DFT results

Calculations on the (001) facet of PbZrO₃ (lead zirconium oxide) in P2₁/c (11.3 Å film) with r²SCAN+rVV10 yield an E_vac − E_CBM of 2.41 eV.
Calculations on NbMoSi (niobium molybdenum silicide) in P-62m with PET-OMat-S (machine-learned potential) yield a cell volume per atom of 15.6 Å³/atom.
Calculations on the (11-20) surface of ScInAl2N4 in P3m1 (6.6 Å film) with HSEsol yield a theoretical electronic band gap of 2.64 eV.
With rVV10, we obtain for the (110) facet of Hf₂ZrCo₃ intermetallic in P4/mmm (8.8 Å film) (remark: doubtful) a maximum site-projected spin moment of 0.387 Bohr magnetons.
With DFT (PBEsol), we obtain for the (101) facet of Au₈Al intermetallic in I4/mmm (7.2 Å film) a γ_surf of 1.17 J/m².
With PET-MAD-S 1.6 (machine-learned potential), we obtain for a neutral Se-on-Pt antisite in SnPtSe₄ (tin platinum selenide) in P-3m1 (24-atom cell, from the pure elements) (remark: doubtful: it includes the strain energy of another functional's geometry) a defect formation energy of 2.44 eV.
Calculations on the (110) facet of YGe₃ (yttrium germanide) in Cmcm (3.9 Å film) with HISS yield a density of states N(E) averaged over approximately EF ± 0.2 eV of 0.396 states/eV per atom.
Calculations on a La₂AsSe(001) slab in I4₁/amd (9.1 Å film) with HSE06 hybrid DFT (remark: doubtful) yield a work function Φ of 2.70 eV.